DFT-r2SCAN predicts that the La-Ni-Rh compound La$_2$NiRh$_2$ (space group Immm, orthorhombic) has an elastic stiffness constant C$_{11}$ of 160 GPa, an elastic stiffness constant C$_{12}$ of 86.4 GPa, an elastic stiffness constant C$_{13}$ of 75.9 GPa, an elastic stiffness constant C$_{22}$ of 139 GPa, an elastic stiffness constant C$_{23}$ of 64.3 GPa and an elastic stiffness constant C$_{33}$ of 151 GPa.
DFT-r2SCAN gives Sc5Ti (space group Cmmm) an interband ε$_2$ averaged over 800–2500 nm of 32.
DFT-r2SCAN gives the Ni-Ru-In compound NiRuIn$_2$ (space group P4/mmm, tetragonal) (remark: metallic, and in good metals electrons carry most of the heat) a K/G of 2.51, a speed of longitudinal sound waves of 4.90 km/s, a transverse elastic wave velocity v$_t$ of 2.50 km/s, an average sound velocity of 2.80 km/s, a Debye temp. of 332 K and a theoretical minimum κ$_L$ of 0.87 W/(m K).
DFT-r2SCAN predicts that Pr(HF)(BF$_4$)$_2$F (space group P2$_1$/m, monoclinic) has an E(VB) − E(VB−1) of 0.12 eV.
r2SCAN+rVV10 gives Cs3Pu2Br5Cl2 (space group I4/mmm) a nearest-neighbour Pu–Cl distance of 2.76 angstrom, a nearest-neighbour Pu–Br distance of 2.93 angstrom, a nearest-neighbour Cs–Cl distance of 3.36 angstrom and a nearest-neighbour Cs–Br distance of 3.76 angstrom.
DFT-HSE06 gives MnW(PO$_4$)$_2$ (space group P2$_1$/m, monoclinic) a computed E$_g$^dir of 1.89 eV.
DFT-r2SCAN predicts that the actinium uranium oxide Ac$_2$UO$_6$ (space group Immm, orthorhombic) has a CBM effective mass of 5.40 m0.
DFT-r2SCAN predicts that the Sc-Rh-Pd-Sn compound Sc$_4$Rh$_2$PdSn (space group R$\bar{3}$m, rhombohedral) has a spectral reflectance R(λ) at 450 nm of 37 %, a spectral reflectance R(λ) at 550 nm of 31 %, a spectral reflectance R(λ) at 633 nm of 39 % and a spectral reflectance R(λ) at 650 nm of 43 %.